Simulation summary

At the DFT (PBEsol) level, Ag2NiSi (space group No. 119) shows a min. optical phonon freq. at Γ (imag. as negative) of 58.94 cm⁻¹. At the MACE-MPA-0 (machine-learned potential) level, B3AlP3As (space group Amm2) (at 3 GPa) shows a min. optical phonon freq. at Γ (imag. as negative) of 89.12 cm⁻¹. According to optPBE-vdW, SnIn (space group No. 123) (uniaxially strained by +2% along [100]) (remark: doubtful: the k-mesh, or the interpolation on it, may be too coarse) has a min. optical phonon freq. at Γ (imag. as negative) of 22.84 cm⁻¹. At the r2SCAN+D3(BJ) level, CdTlF6 (space group P-1) shows a min. optical phonon freq. at Γ (imag. as negative) of 98.75 cm⁻¹.